## tetragonal ordered Ta$_{0.5}$Nb$_{0.5}$C (110) surface (space group #123), 8.9 Å film
WC results
work function φ: 3.6 eV